Relaxed structures from a DFT study of an O vacancy near the interface of SiO2 on the polar faces of 4H-SiC (model 3)

They can include metastable forms and reference structures, such as a clean host or a free molecule. Learned potentials proposed many of the starting structures, and made any amorphous part.

A periodic cell (C91H8O61Si119, charge -1, net moment 1 μB), relaxed in HSE06:
279
Lattice="11.0972 0 0 -0.4268 11.089 0 -0.2774 0.1456 26.3739" pbc="T T T"
C 4.114 4.506 0.626
C 3.27 7.493 0.591
C 8.029 0.799 0.675
C 5.023 1.534 0.706
C 10.125 3.021 0.733
C 7.124 3.774 0.679
C 5.504 9.655 0.685
C 0.034 0.062 0.753
C 1.953 2.19 0.752
C 1.15 5.228 0.752
C 9.291 5.975 0.791
C 6.307 6.718 0.767
C 0.329 8.18 0.796
C 8.509 8.988 0.817
C 2.407 10.419 0.835
Si 3.708 2.759 1.247
Si 9.768 1.272 1.281
Si 6.731 2.035 1.313
Si 0.723 3.505 1.343
Si 8.841 4.25 1.322
Si 5.842 4.991 1.314
Si 2.859 5.751 1.277
Si 5.007 7.949 1.305
Si 4.182 10.892 1.288
Si -0.11 6.463 1.372
Si 8.025 7.212 1.351
Si 2.026 8.666 1.377
Si 10.226 9.453 1.412
Si 7.173 10.191 1.37
Si 1.621 0.551 1.625
C 9.727 1.28 3.2
C 6.724 2.026 3.198
C 3.719 2.765 3.168
C 0.744 3.502 3.231
C 8.851 4.241 3.213
C 5.856 4.985 3.198
C 2.881 5.736 3.182
C 8.014 7.22 3.232
C 5.006 7.946 3.198
C 7.164 10.167 3.239
C 4.165 10.892 3.198
C -0.101 6.463 3.251
C 2.037 8.67 3.26
C 10.175 9.43 3.284
C 1.612 0.547 3.413
Si 6.299 0.301 3.847
Si 8.437 2.513 3.836
Si 5.434 3.259 3.821
Si 2.455 4.005 3.831
Si 7.574 5.478 3.839
Si 4.581 6.22 3.834
Si 6.72 8.436 3.849
Si 3.342 1.051 3.888
Si 0.308 1.797 3.908
Si 10.562 4.74 3.861
Si 1.607 6.948 3.873
Si 9.723 7.7 3.88
Si 3.74 9.172 3.862
Si 0.766 9.889 3.947
Si 8.877 10.656 3.874
C 6.3 0.294 5.735
C 8.436 2.512 5.729
C 5.442 3.256 5.715
C 2.462 4.001 5.728
C 10.572 4.74 5.749
C 7.577 5.476 5.729
C 4.586 6.217 5.725
C 6.721 8.428 5.737
C 3.329 1.045 5.768
C 0.32 1.788 5.782
C 1.611 6.952 5.759
C 9.72 7.696 5.765
C 3.739 9.174 5.751
C 0.761 9.901 5.814
C 8.869 10.648 5.76
Si 6.724 2.022 6.348
Si 5.866 4.983 6.347
Si 1.611 0.553 6.404
Si 9.713 1.285 6.382
Si 3.741 2.774 6.368
Si 0.757 3.514 6.384
Si 8.864 4.243 6.355
Si 2.887 5.721 6.375
Si -0.095 6.465 6.388
Si 8.008 7.2 6.365
Si 5.014 7.936 6.37
Si 2.041 8.669 6.41
Si 10.143 9.415 6.412
Si 7.156 10.149 6.369
Si 4.172 10.894 6.382
C 9.718 1.278 8.249
C 6.723 2.015 8.224
C 3.736 2.769 8.241
C 8.874 4.245 8.23
C 5.864 4.982 8.226
C 8.015 7.199 8.241
C 7.158 10.138 8.248
C 1.606 0.552 8.289
C 0.763 3.511 8.265
C 2.884 5.721 8.257
C -0.088 6.472 8.27
C 5.011 7.931 8.25
C 2.037 8.672 8.29
C 10.146 9.417 8.293
C 4.164 10.889 8.255
Si 7.158 3.749 8.83
Si 10.99 0.055 8.928
Si 8.012 0.779 8.859
Si 5.005 1.533 8.868
Si 2.043 2.28 8.917
Si 10.149 2.999 8.872
Si 4.154 4.485 8.885
Si 1.182 5.236 8.911
Si 9.302 5.976 8.876
Si 6.31 6.708 8.861
Si 3.308 7.435 8.919
Si 0.331 8.193 8.944
Si 8.444 8.912 8.916
Si 5.446 9.654 8.881
Si 2.459 10.399 8.914
C 8.008 0.764 10.725
C 4.996 1.529 10.742
C 10.152 2.987 10.744
C 7.165 3.749 10.687
C 6.319 6.709 10.73
C -0.115 0.061 10.825
C 2.048 2.286 10.812
C 4.146 4.482 10.768
C 1.178 5.237 10.801
C 9.321 5.978 10.753
C 3.3 7.428 10.817
C 8.454 8.898 10.817
C 5.443 9.645 10.757
C 2.456 10.402 10.796
C 0.338 8.205 10.852
Si 6.723 2.014 11.272
Si 8.885 4.241 11.302
Si 5.874 4.979 11.294
Si 1.607 0.557 11.434
Si 9.673 1.288 11.428
Si 0.744 3.51 11.41
Si 8.025 7.153 11.426
Si 5.025 7.913 11.38
Si 7.155 10.132 11.379
Si 4.17 10.887 11.39
Si 3.763 2.77 11.47
Si 2.875 5.697 11.47
Si -0.083 6.474 11.458
Si 2.052 8.695 11.488
Si 10.148 9.433 11.508
C 6.72 1.992 13.075
C 8.915 4.251 13.119
C 5.859 4.983 13.104
C 5.033 7.876 13.245
C 7.143 10.107 13.247
C 1.604 0.588 13.289
C 0.717 3.515 13.281
C 8.03 7.1 13.342
C 4.191 10.88 13.261
C 9.619 1.302 13.351
C 3.801 2.772 13.429
C 2.868 5.673 13.415
C -0.058 6.484 13.369
C 2.085 8.721 13.402
C 10.149 9.455 13.44
Si 6.32 0.328 13.759
Si 8.287 2.651 13.842
Si 4.633 6.136 13.846
Si 6.745 8.347 13.823
Si 0.26 1.786 13.852
Si 5.646 3.293 13.867
Si 10.526 4.753 13.883
Si 7.539 5.258 13.859
Si 3.855 9.161 13.946
Si 3.344 1.01 13.95
Si 2.401 3.903 14.035
Si 1.658 7.003 14.014
Si 9.719 7.687 13.99
Si 8.787 10.656 13.982
Si 0.803 10.003 14.081
C 7.162 3.726 15.079
O 6.464 0.557 15.369
O 6.728 8.239 15.446
O 3.383 0.834 15.534
O 0.127 1.877 15.455
O 10.22 4.821 15.509
O 4.849 5.929 15.457
H 9.696 7.658 15.471
O 1.788 7.195 15.644
O 4.261 9.114 15.562
O 8.463 10.674 15.613
O 2.087 3.633 15.653
O 0.953 10.235 15.669
H 7.166 3.721 16.163
Si 7.12 11.096 16.43
Si 1.114 2.576 16.531
Si 5.57 8.734 16.467
Si 2.127 11.057 16.791
Si 10.571 4.846 17.087
Si 4.705 6.049 17.051
Si 1.861 6.797 17.207
O 6.323 9.937 17.252
O 1.804 1.423 17.364
O 7.91 1.192 17.451
O 0.096 3.421 17.493
O 0.589 5.906 17.475
O 3.176 5.919 17.487
O 5.25 7.518 17.481
O 5.485 4.849 17.782
O 9.368 5.419 18.032
O 1.816 7.893 18.392
Si 7.595 1.656 18.94
O 7.003 3.156 18.999
Si 5.712 4.107 19.192
Si 9.639 6.239 19.424
O 10.521 7.61 19.429
O 6.548 0.655 19.675
O 4.447 3.221 19.67
Si 0.905 8.236 19.682
O 8.988 1.614 19.77
O 1.017 9.853 19.846
O 8.18 6.683 19.948
O 3.732 9.654 20.022
O 2.957 1.053 20.129
O 5.999 5.235 20.313
O 10.399 5.173 20.398
Si 2.382 10.544 20.442
O 5.88 7.893 20.464
Si 6.783 6.579 20.733
Si 3.839 2.234 20.803
Si 4.776 8.933 21.046
O 1.424 7.664 21.136
Si 6.284 0.588 21.277
Si 9.048 1.675 21.372
O 5.035 1.533 21.649
O 5.607 10.149 21.748
O 9.418 3.161 21.836
Si 10.345 4.472 21.843
O 2.986 3.093 21.863
O 10.119 0.646 22
O 7.603 1.224 21.971
O 2.758 5.71 22.122
O 3.889 8.068 22.081
O 7.136 6.423 22.314
Si 2.489 7.296 22.293
O 0.685 4.119 22.462
Si 2.277 4.277 22.674
O 9.625 5.506 22.834
O 8.764 9.636 23.275
Si 8.229 6.006 23.414
Si 9.501 11.067 23.447
O 2.035 7.62 23.858
O -0.13 11.055 24.123
O 2.651 4.239 24.267
O 8.658 7.28 24.292
Si 8.07 8.746 24.431
O 9.018 0.825 24.469
O 7.665 4.965 24.484
O 6.465 8.648 24.541
O 5.226 4.082 24.638
O 7.164 2.454 24.671
O 3.972 9.118 24.702
O 5.947 11.128 24.688
O 4.088 6.408 24.781
Si 3.895 4.831 25.138
Si 3.179 7.738 25.052
Si 7.589 1.008 25.196
Si 6.724 3.886 25.2
Si 5.389 9.691 25.206
Si 0.82 0.406 25.574
O 1.364 1.975 25.727
O 8.56 9.415 25.808
O 1.74 10.563 25.802
H 4.749 1.663 25.983
H 9.884 3.186 26.01
H 0.824 5.365 26.028
H 6.05 6.862 26.047
H 9.043 6.142 26.076
H 0.051 8.337 26.073

A periodic cell (C91H8O61Si119, charge -2), relaxed in HSE06:
279
Lattice="11.0972 0 0 -0.4268 11.089 0 -0.2774 0.1456 26.3739" pbc="T T T"
C 4.116 4.506 0.635
C 3.273 7.491 0.591
C 8.033 0.801 0.671
C 5.024 1.534 0.707
C 10.128 3.022 0.731
C 7.125 3.775 0.679
C 5.506 9.658 0.686
C 0.039 0.063 0.753
C 1.955 2.19 0.753
C 1.153 5.23 0.752
C 9.293 5.976 0.789
C 6.31 6.719 0.769
C 0.333 8.181 0.794
C 8.512 8.987 0.812
C 2.409 10.42 0.838
Si 3.711 2.76 1.246
Si 9.771 1.271 1.274
Si 6.735 2.036 1.308
Si 0.725 3.506 1.34
Si 8.841 4.251 1.315
Si 5.842 4.991 1.311
Si 2.864 5.753 1.275
Si 8.026 7.214 1.347
Si 5.006 7.951 1.299
Si 4.185 10.892 1.285
Si -0.107 6.464 1.366
Si 2.031 8.664 1.372
Si 10.228 9.455 1.405
Si 7.175 10.192 1.361
Si 1.623 0.551 1.623
C 9.729 1.282 3.197
C 6.726 2.027 3.196
C 3.72 2.765 3.169
C 0.746 3.504 3.23
C 8.852 4.242 3.21
C 5.858 4.986 3.198
C 2.882 5.737 3.183
C -0.099 6.465 3.249
C 8.016 7.221 3.23
C 5.008 7.947 3.197
C 7.167 10.168 3.235
C 4.167 10.893 3.198
C 2.039 8.671 3.259
C 10.177 9.431 3.282
C 1.613 0.548 3.412
Si 6.301 0.302 3.842
Si 8.438 2.514 3.832
Si 5.436 3.26 3.818
Si 2.458 4.007 3.828
Si 7.575 5.48 3.835
Si 4.582 6.222 3.831
Si 6.722 8.438 3.843
Si 3.344 1.052 3.886
Si 0.31 1.798 3.904
Si 10.563 4.741 3.856
Si 1.609 6.95 3.87
Si 9.725 7.702 3.876
Si 3.742 9.173 3.858
Si 0.768 9.89 3.942
Si 8.88 10.657 3.868
C 6.302 0.296 5.731
C 8.438 2.514 5.726
C 5.443 3.257 5.712
C 2.462 4.002 5.726
C 10.572 4.742 5.746
C 7.579 5.477 5.726
C 4.587 6.219 5.723
C 6.722 8.43 5.733
C 3.74 9.175 5.749
C 3.33 1.047 5.766
C 0.321 1.79 5.779
C 1.611 6.953 5.757
C 9.721 7.697 5.761
C 0.762 9.903 5.811
C 8.87 10.65 5.756
Si 6.725 2.023 6.345
Si 5.867 4.985 6.344
Si 1.612 0.555 6.401
Si 9.713 1.287 6.378
Si 3.743 2.775 6.365
Si 0.758 3.516 6.381
Si 8.865 4.245 6.352
Si 2.888 5.723 6.371
Si -0.095 6.467 6.384
Si 8.009 7.202 6.361
Si 5.015 7.938 6.366
Si 2.042 8.671 6.406
Si 10.144 9.417 6.408
Si 7.157 10.151 6.365
Si 4.173 10.895 6.378
C 9.718 1.28 8.245
C 6.723 2.017 8.22
C 3.736 2.772 8.237
C 8.874 4.247 8.226
C 5.865 4.983 8.222
C 8.016 7.201 8.237
C 5.012 7.932 8.246
C 7.159 10.14 8.244
C 1.606 0.554 8.284
C 0.763 3.514 8.261
C 2.884 5.723 8.253
C -0.088 6.474 8.267
C 2.037 8.674 8.286
C 10.146 9.418 8.289
C 4.166 10.89 8.251
Si 7.158 3.751 8.828
Si 10.99 0.057 8.925
Si 8.012 0.78 8.857
Si 5.005 1.535 8.865
Si 2.043 2.283 8.913
Si 10.15 3.001 8.87
Si 4.154 4.487 8.882
Si 1.182 5.238 8.909
Si 9.302 5.978 8.874
Si 6.31 6.71 8.858
Si 3.309 7.437 8.916
Si 0.331 8.195 8.941
Si 8.444 8.914 8.912
Si 5.447 9.656 8.878
Si 2.46 10.402 8.91
C 8.008 0.766 10.721
C 4.996 1.532 10.737
C 10.152 2.989 10.741
C 7.164 3.752 10.683
C 9.321 5.98 10.75
C 6.319 6.71 10.726
C 10.981 0.063 10.819
C 2.048 2.29 10.805
C 4.146 4.486 10.762
C 1.178 5.24 10.798
C 3.3 7.43 10.811
C 0.337 8.207 10.847
C 8.452 8.9 10.81
C 5.443 9.647 10.752
C 2.456 10.406 10.789
Si 6.723 2.016 11.271
Si 8.884 4.243 11.301
Si 5.874 4.982 11.293
Si 1.606 0.56 11.428
Si 9.673 1.29 11.429
Si 0.744 3.513 11.41
Si 8.024 7.155 11.424
Si 5.024 7.914 11.379
Si 7.155 10.134 11.378
Si 4.17 10.889 11.387
Si 3.762 2.775 11.466
Si 2.875 5.7 11.469
Si -0.083 6.476 11.459
Si 2.052 8.699 11.484
Si 10.146 9.435 11.504
C 6.719 1.994 13.072
C 8.913 4.253 13.115
C 5.857 4.986 13.101
C 5.032 7.876 13.241
C 7.141 10.109 13.243
C 1.602 0.593 13.277
C 9.62 1.305 13.349
C 0.715 3.519 13.277
C 8.029 7.101 13.337
C 4.19 10.883 13.255
C 3.8 2.778 13.414
C 2.867 5.677 13.41
C -0.059 6.486 13.367
C 2.085 8.727 13.388
C 10.145 9.457 13.428
Si 6.318 0.33 13.759
Si 8.285 2.653 13.842
Si 6.743 8.348 13.823
Si 3.341 1.017 13.941
Si 0.262 1.789 13.854
Si 5.643 3.295 13.863
Si 10.523 4.754 13.889
Si 7.538 5.26 13.858
Si 4.631 6.136 13.852
Si 3.854 9.163 13.944
Si 2.401 3.906 14.032
Si 1.659 7.011 14.013
Si 9.718 7.691 13.987
Si 8.786 10.659 13.982
Si 0.799 10.008 14.074
C 7.159 3.728 15.076
O 6.467 0.563 15.366
O 6.73 8.233 15.441
O 3.38 0.86 15.518
O 0.132 1.889 15.453
O 10.202 4.812 15.508
O 4.845 5.916 15.458
H 9.692 7.665 15.466
O 2.095 3.635 15.644
O 1.8 7.225 15.63
O 4.271 9.112 15.552
O 8.46 10.679 15.608
O 0.93 10.244 15.651
H 7.158 3.721 16.161
Si 7.118 11.101 16.437
Si 1.128 2.576 16.537
Si 5.572 8.727 16.47
Si 2.153 11.052 16.804
Si 10.572 4.855 17.091
Si 4.691 6.04 17.06
Si 1.85 6.843 17.207
O 6.327 9.932 17.242
O 1.819 1.423 17.358
O 0.584 5.931 17.421
O 7.903 1.193 17.456
O 0.114 3.434 17.488
O 3.158 5.947 17.476
O 5.26 7.504 17.471
O 5.442 4.828 17.794
O 9.381 5.417 18.046
O 1.791 7.941 18.366
Si 7.574 1.647 18.954
O 6.958 3.137 18.996
Si 5.665 4.087 19.217
Si 9.65 6.251 19.443
O 10.544 7.601 19.44
O 6.561 0.618 19.683
O 4.405 3.212 19.701
Si 0.922 8.291 19.703
O 8.977 1.638 19.768
O 8.178 6.683 19.945
O 0.998 9.866 19.934
O 3.66 9.636 20.135
O 2.94 1 20.212
O 5.995 5.235 20.307
O 10.384 5.164 20.418
O 5.878 7.903 20.463
Si 6.77 6.59 20.722
Si 3.81 2.178 20.831
Si 2.276 10.523 20.907
O 1.462 7.59 21.102
Si 4.741 8.93 21.071
Si 6.274 0.558 21.287
Si 9.039 1.672 21.372
O 5.077 1.56 21.656
O 5.628 10.126 21.783
O 3.012 3.079 21.921
O 9.404 3.154 21.855
Si 10.344 4.458 21.858
O 10.126 0.653 21.993
O 7.611 1.193 21.975
O 3.962 7.975 22.138
O 2.759 5.691 22.163
O 7.141 6.417 22.305
Si 2.511 7.292 22.285
O 0.681 4.098 22.479
Si 2.277 4.259 22.692
O 9.626 5.484 22.865
O 8.771 9.633 23.271
Si 8.225 6.006 23.407
Si 9.51 11.065 23.43
O 2.037 7.598 23.866
O -0.135 11.05 24.131
O 2.628 4.238 24.304
O 8.656 7.278 24.292
Si 8.078 8.748 24.425
O 9.024 0.812 24.469
O 7.639 4.989 24.497
O 6.475 8.658 24.558
O 7.189 2.465 24.674
O 5.213 4.055 24.654
O 3.974 9.115 24.718
O 5.942 11.14 24.698
O 4.107 6.4 24.804
Si 3.182 7.73 25.035
Si 3.888 4.825 25.139
Si 7.596 1.01 25.184
Si 6.719 3.888 25.196
Si 5.388 9.698 25.198
Si 0.828 0.406 25.564
O 1.367 1.975 25.732
O 8.579 9.407 25.809
O 1.745 10.564 25.809
H 4.748 1.663 25.983
H 9.887 3.187 26.008
H 0.832 5.366 26.028
H 6.051 6.862 26.049
H 9.041 6.146 26.073
H 0.058 8.338 26.071
